the reaction Ru(C2H5)Cp(CO)2* → RuCp(CO)2* + C2H5* on Ru(10-15) precovered with 8.9 CO per nm², 1.69 nm² cell / harmonic transition-state theory on rev-vdW-DF2 (remark: this method missed its lab check on clean surfaces' barriers; the barrier may be far too high, as the path may not begin at the reactant's lowest pose; any barrier to entering the layer is left out; may be too fast, as any rise to the separated fragments isn't counted) / log10 of the reactive sticking coefficient at 300 °C, neglecting site blocking by the layer 0.0
ALD surface step NH₃* + Cl* → NH₂* + HCl* on Ir(111) with 7.8 nm⁻² of preadsorbed Cl, supercell area of 1.03 nm² / r2SCAN+rVV10//rev-vdW-DF2 (remark: not checked against measurements; the layer rearranges into a higher form than its reference, and a lower one may exist; the search may have missed a lower arrangement of the layer) / ΔE of reaction with adsorbates at infinite separation 1.59 eV